Calculations on a sheet of β-PbO (2 layers) with r²SCAN+rVV10 (remark: doubtful) yield a harmonic average of the effective mass of holes over crystal directions of 2.542 mₑ.
With revPBE, we obtain for HfTi2N3 (hafnium titanium nitride) (space group Immm) an average DOS within approximately ±0.4 eV of the Fermi level of 0.418 states/eV per atom.